Simulation summary

- SnPbGe2Si20 (P1): PBE (remark: doubtful: it includes the strain energy of another functional's geometry) energy of mixing from SnGeSi10 and PbGeSi10 in the Cm structure -0.123 meV/atom